DFT results

Calculations on In2Ga3P4Sb (space group R3m, #160) (under biaxial strain of -1.6% in the (0001) plane) with PBEsol yield a cell volume per atom of 23.3 A^3/atom. With PBEsol, we obtain for CaHgI2 (space group R-3m, #166) (under biaxial strain of +1.5% in the (11-20) plane) a cell volume per atom of 41.0 A^3/atom.